chalcopyrite BeN2Si by PBEsol on HSE06 bands + SOC (remark: doubtful) => c-axis electron mobility μ_n (300 K) 787.8 cm²/Vs